Calculated properties

HgZn₃Se₂Te₂ in #160, iron replacing zinc (site 2 of 3), 1 out of 12 by r2SCAN+rVV10 (remark: doubtful: it includes the strain energy of another functional's geometry) => substitutional energy 1.33 eV
NbCo3Al2 in P4/mmm, Ge substituting for Al, 1 in 8 by PET-OMAD-S (machine-learned potential) => substitutional energy 0.46 eV
LaCu4In in F-43m, K substituting for La, 1 in 4 by HSE06 (remark: doubtful: it includes the strain energy of another functional's geometry) => substitutional energy 2.84 eV
VNi2Ga in Fm-3m, W substituting for V, 1 in 8 by PBEsol => substitutional energy 1.02 eV